Computed values

According to DFT (r2SCAN), O substituting for F in Ca1 F2 Sr1 [R-3m, rhombohedral] (25% O) has a lattice parameter along the a axis of 4.007 Å, a lattice parameter c of 19.62 Å, a mean distance between the dopant and its 4 nearest neighbours of 2.400 Å and a change in average atomic volume of -1.236 %.
At the HSEsol level, C3 Ru2 Ta2 [P-1, triclinic] shows a density of states within about 0.4 eV of the Fermi energy of 0.276 states/eV per atom.
At the MS-B86bl level, Bi substituting for Si in N4 Si1 Sn1 Zn2 [Pmn21, orthorhombic] (1 in 4) shows a total magnetization of the cell of 0.926 μ_B and a largest atomic spin magnetic moment of 0.151 μ_B.
At the MACE-MPA-0 (machine-learned potential) level, the (110) surface of Ag2 Al1 Ti1 [P4/mmm, tetragonal] (8.4 Å film) shows an E_surf of 1.15 J m⁻².